Simulation summary

Sn<sub>2</sub>AuAs<sub>2</sub> (space group R-3m) by r2SCAN -> volumetric mass density 7.96 g/cm^3, decomposition energy ΔE<sub>d</sub> (compound minus competing phases) 196 meV per atom, cohesive energy of the solid 3.03 eV/atom, total density of states (TDOS) at E<sub>F</sub> 0.31 per eV per atom
PtZrSi (space group Pnma) by PBE -> volumetric mass density 10.52 g/cm^3, decomposition energy ΔE<sub>d</sub> (compound minus competing phases) -223 meV per atom, cohesive energy of the solid 6.60 eV/atom, total density of states (TDOS) at E<sub>F</sub> 0.11 per eV per atom